First-principles data

When a Ga atom (bonded to 4 O; 3.48 Å from the defect) at an O vacancy holding one H (charge -1; as H on metal; the missing O was bonded to 3 In; nearest metals In at 1.7 Å, In at 1.9 Å, In at 2.4 Å, Ga at 3.4 Å and In at 3.4 Å) in In-Ga-O in the amorphous phase (In:Ga at. ratio 1:1) is calculated with DFT-r2SCAN (remark: not checked against measurements; a learned potential made the glass; metals trap two of the electrons, and in HSE06 such forms are almost never as stable as charge +1; without the cell's charged background, about 0.2 eV higher per unit of positive charge; with the core hole its sign may differ), the Ga 1s XPS binding energy shift (initial-state approximation) referenced to the mean of all Ga sites in the defect-free film is -0.18 eV and the Ga 1s binding energy shift in the initial-state approximation, relative to the same atom without the defect is 0.00 eV. When a Ga atom (bonded to 5 O; to 4 O without the defect; 2.56 Å from the defect) at an O vacancy holding one H (charge -1; as H on metal; the missing O was bonded to 3 Ga; nearest metals Ga at 1.9 Å, Ga at 2.0 Å, Ga at 2.6 Å, Ga at 3.2 Å and Ga at 3.4 Å) in In-Ga-O in the amorphous phase (In:Ga at. ratio 1:5) is calculated with DFT-r2SCAN (remark: not checked against measurements; a learned potential made the glass; metals trap two of the electrons, and in HSE06 such forms are almost never as stable as charge +1; without the cell's charged background, about 0.2 eV higher per unit of positive charge; with the core hole its sign may differ), the Ga 1s XPS binding energy shift (initial-state approximation) referenced to the mean of all Ga sites in the defect-free film is -0.59 eV and the Ga 1s binding energy shift in the initial-state approximation, relative to the same atom without the defect is -0.33 eV. When a Ga atom (bonded to 4 O; 3.33 Å from the defect) at interstitial H (charge -1; as a hydroxyl; nearest metals Ga at 2.3 Å, Ga at 2.4 Å, Ga at 2.4 Å, Ga at 2.9 Å and Ga at 3.0 Å) in Ga-Zn-O in the amorphous phase (Ga:Zn at. ratio 5:1) is calculated with DFT-r2SCAN (remark: not checked against measurements; a learned potential made the glass; metals trap two of the electrons, and in HSE06 such forms are almost never as stable as charge +1; without the cell's charged background, about 0.2 eV higher per unit of positive charge; with the core hole its sign may differ), the Ga 1s XPS binding energy shift (initial-state approximation) referenced to the mean of all Ga sites in the defect-free film is 0.00 eV and the Ga 1s binding energy shift in the initial-state approximation, relative to the same atom without the defect is -0.14 eV. We ran DFT-r2SCAN on a Ga atom (bonded to 4 O; 3.80 Å from the defect) at an O vacancy holding two H (charge +2; as one H on metal and a hydroxyl; the missing O was bonded to 1 In, 2 Ga and 1 Zn; nearest metals Zn at 1.8 Å, In at 2.0 Å, Ga at 2.4 Å, Ga at 2.8 Å and Ga at 3.2 Å) in a-In–Ga–Zn–O with cation ratio In:Ga:Zn = 1:2:1 (remark: not checked against measurements; a learned potential made the glass; includes a lasting rearrangement of the glass; without the cell's charged background, about 0.2 eV higher per unit of positive charge; with the core hole its sign may differ) and found that its Ga 1s XPS binding energy shift (initial-state approximation) referenced to the mean of all Ga sites in the defect-free film is 0.17 eV and its Ga 1s binding energy shift in the initial-state approximation, relative to the same atom without the defect is 0.07 eV. When a Ga atom (bonded to 4 O; to 5 O without the defect; 3.63 Å from the defect) at an O vacancy holding two H (charge 0; as two H on metals; the missing O was bonded to 1 Ga and 3 Zn; nearest metals Zn at 2.0 Å, Zn at 2.1 Å, Ga at 2.6 Å, Zn at 2.8 Å and Zn at 3.3 Å) in a-In–Ga–Zn–O with cation ratio In:Ga:Zn = 1:3:6 is calculated with DFT-r2SCAN (remark: not checked against measurements; a learned potential made the glass; with the core hole its sign may differ), the Ga 1s XPS binding energy shift (initial-state approximation) referenced to the mean of all Ga sites in the defect-free film is 0.23 eV and the Ga 1s binding energy shift in the initial-state approximation, relative to the same atom without the defect is 0.24 eV. We ran DFT-r2SCAN on a Ga atom (bonded to 4 O; 3.85 Å from the defect) (the lower in shift of 2 such) at interstitial H (charge -1; as a hydroxyl; nearest metals Ga at 2.4 Å, Ga at 2.5 Å, Zn at 2.5 Å, Zn at 2.7 Å and In at 2.9 Å) in low-density non-crystalline InGaZnO4 (mass density 5.53 g/cm³) (remark: not checked against measurements; a learned potential made the glass; metals trap two of the electrons, and in HSE06 such forms are almost never as stable as charge +1; includes a lasting rearrangement of the glass; without the cell's charged background, about 0.2 eV higher per unit of positive charge; with the core hole its sign may differ) and found that its Ga 1s XPS binding energy shift (initial-state approximation) referenced to the mean of all Ga sites in the defect-free film is 0.15 eV and its Ga 1s binding energy shift in the initial-state approximation, relative to the same atom without the defect is -0.07 eV. When a Ga atom (neighbours O at 1.79, 1.81, 1.88 and 1.98 Å; nearest metal Ga at 2.90 Å; 2.81 Å from the defect) at interstitial H (charge +1; as a hydroxyl; nearest metals Zn at 2.4 Å, Zn at 2.5 Å, In at 2.6 Å, Ga at 2.6 Å and In at 2.7 Å) in a-In–Ga–Zn–O with cation ratio In:Ga:Zn = 1:3:2 is calculated with DFT-r2SCAN (remark: not checked against measurements; a learned potential made the glass; without the cell's charged background, about 0.2 eV higher per unit of positive charge; with the core hole its sign may differ), the Ga 1s XPS binding energy shift (initial-state approximation) referenced to the mean of all Ga sites in the defect-free film is 0.26 eV and the Ga 1s binding energy shift in the initial-state approximation, relative to the same atom without the defect is 0.51 eV. We ran DFT-r2SCAN on a Ga atom (bonded to 4 O; 3.30 Å from the defect) at interstitial H (charge -1; as a hydroxyl; nearest metals Zn at 2.5 Å, In at 2.6 Å, Zn at 2.6 Å, Zn at 2.9 Å and Zn at 3.0 Å) in a-In–Ga–Zn–O with cation ratio In:Ga:Zn = 1:1:2 (remark: not checked against measurements; a learned potential made the glass; it may ionize in a larger cell; metals trap two of the electrons, and in HSE06 such forms are almost never as stable as charge +1; includes a lasting rearrangement of the glass; without the cell's charged background, about 0.2 eV higher per unit of positive charge; with the core hole its sign may differ) and found that its Ga 1s XPS binding energy shift (initial-state approximation) referenced to the mean of all Ga sites in the defect-free film is -0.21 eV and its Ga 1s binding energy shift in the initial-state approximation, relative to the same atom without the defect is 0.05 eV. We ran DFT-r2SCAN on a Ga atom (bonded to 5 O; to 4 O without the defect; 3.42 Å from the defect) at an O vacancy (charge 0; the missing O was bonded to 3 Ga; nearest metals Ga at 1.2 Å, Ga at 1.9 Å, Ga at 2.5 Å, Ga at 3.3 Å and Ga at 3.4 Å) in Ga2O3 in the amorphous state (remark: not checked against measurements; a learned potential made the glass; includes a lasting rearrangement of the glass; with the core hole its sign may differ) and found that its Ga 1s XPS binding energy shift (initial-state approximation) referenced to the mean of all Ga sites in the defect-free film is -0.11 eV and its Ga 1s binding energy shift in the initial-state approximation, relative to the same atom without the defect is -0.01 eV. When a Ga atom (bonded to 4 O; 2.90 Å from the defect) at an O vacancy holding one H (charge +1; as H on metal; the missing O was bonded to 1 In, 1 Ga and 2 Zn; nearest metals Zn at 2.0 Å, Zn at 2.0 Å, In at 2.5 Å, Ga at 2.9 Å and Ga at 3.2 Å) in a-In–Ga–Zn–O with cation ratio In:Ga:Zn = 3:1:2 is calculated with DFT-r2SCAN (remark: not checked against measurements; a learned potential made the glass; without the cell's charged background, about 0.2 eV higher per unit of positive charge; with the core hole its sign may differ), the Ga 1s XPS binding energy shift (initial-state approximation) referenced to the mean of all Ga sites in the defect-free film is 0.13 eV and the Ga 1s binding energy shift in the initial-state approximation, relative to the same atom without the defect is -0.08 eV. We ran DFT-r2SCAN on a Ga atom (bonded to 5 O; 2.58 Å from the defect) at interstitial H (charge +1; as a hydroxyl; nearest metals Ga at 2.6 Å, Zn at 2.6 Å, Ga at 2.6 Å, Ga at 2.9 Å and Ga at 3.3 Å) in amorphous In-Ga-Zn oxide (In:Ga:Zn = 2:3:1) (remark: not checked against measurements; a learned potential made the glass; without the cell's charged background, about 0.2 eV higher per unit of positive charge; with the core hole its sign may differ) and found that its Ga 1s XPS binding energy shift (initial-state approximation) referenced to the mean of all Ga sites in the defect-free film is 0.24 eV and its Ga 1s binding energy shift in the initial-state approximation, relative to the same atom without the defect is 0.33 eV. When a Ga atom (bonded to 4 O; 3.30 Å from the defect) at an O vacancy holding two H (charge 0; as two H on metals; the missing O was bonded to 3 Ga; nearest metals Ga at 1.6 Å, Ga at 2.2 Å, Ga at 3.1 Å, Zn at 3.2 Å and Ga at 3.3 Å) in Ga-Zn-O in the amorphous phase (Ga:Zn at. ratio 2:1) is calculated with DFT-r2SCAN (remark: not checked against measurements; a learned potential made the glass; with the core hole its sign may differ), the Ga 1s XPS binding energy shift (initial-state approximation) referenced to the mean of all Ga sites in the defect-free film is -0.15 eV and the Ga 1s binding energy shift in the initial-state approximation, relative to the same atom without the defect is 0.10 eV. We ran DFT-r2SCAN on a Ga atom (bonded to 4 O; 2.52 Å from the defect) at interstitial H (charge +1; as a hydroxyl; nearest metals Zn at 2.4 Å, In at 2.5 Å, Ga at 2.5 Å, Ga at 2.5 Å and Zn at 2.6 Å) in a-In–Ga–Zn–O with cation ratio In:Ga:Zn = 2:1:2 (remark: not checked against measurements; a learned potential made the glass; without the cell's charged background, about 0.2 eV higher per unit of positive charge; with the core hole its sign may differ) and found that its Ga 1s XPS binding energy shift (initial-state approximation) referenced to the mean of all Ga sites in the defect-free film is 0.22 eV and its Ga 1s binding energy shift in the initial-state approximation, relative to the same atom without the defect is 0.24 eV. When a Ga atom (bonded to 4 O; 3.85 Å from the defect) at interstitial H (charge +1; as a hydroxyl; nearest metals In at 2.6 Å, Ga at 2.6 Å, In at 2.8 Å, In at 3.1 Å and In at 3.1 Å) in amorphous In-Ga-Zn oxide (In:Ga:Zn = 3:2:1) is calculated with DFT-r2SCAN (remark: not checked against measurements; a learned potential made the glass; includes a lasting rearrangement of the glass; without the cell's charged background, about 0.2 eV higher per unit of positive charge; with the core hole its sign may differ), the Ga 1s XPS binding energy shift (initial-state approximation) referenced to the mean of all Ga sites in the defect-free film is -0.06 eV and the Ga 1s binding energy shift in the initial-state approximation, relative to the same atom without the defect is -0.10 eV. We ran DFT-r2SCAN on a Ga atom (bonded to 5 O; 2.44 Å from the defect) at an O vacancy holding two H (charge +2; as one H on metal and a hydroxyl; the missing O was bonded to 4 In; nearest metals In at 2.0 Å, In at 2.3 Å, In at 2.4 Å, In at 2.7 Å and In at 3.6 Å) in a-In–Ga–Zn–O with cation ratio In:Ga:Zn = 2:1:1 (remark: not checked against measurements; a learned potential made the glass; without the cell's charged background, about 0.2 eV higher per unit of positive charge; with the core hole its sign may differ) and found that its Ga 1s XPS binding energy shift (initial-state approximation) referenced to the mean of all Ga sites in the defect-free film is 0.24 eV and its Ga 1s binding energy shift in the initial-state approximation, relative to the same atom without the defect is 0.60 eV. When a Ga atom (bonded to 4 O; to 5 O without the defect; 3.37 Å from the defect) at an O vacancy (charge +2; the missing O was bonded to 3 In and 1 Ga; nearest metals Ga at 1.6 Å, In at 2.1 Å, In at 2.5 Å, In at 2.8 Å and In at 3.3 Å) in a-In–Ga–Zn–O with cation ratio In:Ga:Zn = 4:1:1 is calculated with DFT-r2SCAN (remark: not checked against measurements; a learned potential made the glass; without the cell's charged background, about 0.2 eV higher per unit of positive charge; with the core hole its sign may differ), the Ga 1s XPS binding energy shift (initial-state approximation) referenced to the mean of all Ga sites in the defect-free film is 0.14 eV and the Ga 1s binding energy shift in the initial-state approximation, relative to the same atom without the defect is 0.02 eV. We ran DFT-r2SCAN on a Ga atom (bonded to 4 O; 2.73 Å from the defect) at interstitial H (charge -1; as a hydroxyl; nearest metals Zn at 2.4 Å, Zn at 2.4 Å, In at 2.7 Å, In at 2.7 Å and Ga at 2.7 Å) in a-In–Ga–Zn–O with cation ratio In:Ga:Zn = 5:1:3 (remark: not checked against measurements; a learned potential made the glass; it may ionize in a larger cell; metals trap two of the electrons, and in HSE06 such forms are almost never as stable as charge +1; without the cell's charged background, about 0.2 eV higher per unit of positive charge; with the core hole its sign may differ) and found that its Ga 1s XPS binding energy shift (initial-state approximation) referenced to the mean of all Ga sites in the defect-free film is 0.41 eV and its Ga 1s binding energy shift in the initial-state approximation, relative to the same atom without the defect is 0.10 eV.